Simulation summary

amorphous Y2O3, reaction Y-O + HBr → Y-Br + H-O of one molecule with one Y-O bond, at one 2.45 Å bond picked as typical, with the attacked Y bonded to 7 O, and the leaving O to 4 Y at angles of 88°, 91° and 141° to the bond, before the molecule comes | r2SCAN+rVV10 (remark: a learned potential made the glass) | Bader charge of the attacked Y 2.19 e | Bader charge of the leaving O -1.46 e